formula; symmetry; system; theory; result
ordered Na0.25Li1.75O; No. 215; under +4.5% shear between [110] and [001]; DFT-PBE; "mean nearest-neighbor separation 2.010 angstrom; min. Na–1NN distance 2.162 angstrom; maximum first-shell Na–neighbour separation r_max 2.399 angstrom"
CdIn4As4S; No. 160; (10-10) in-plane biaxial strain of +1.5%, no out-of-plane cell relaxation; DFT (r2SCAN); "mean nearest-neighbor separation 2.623 angstrom; min. As–1NN distance 2.636 angstrom; maximum first-shell As–neighbour separation r_max 2.693 angstrom"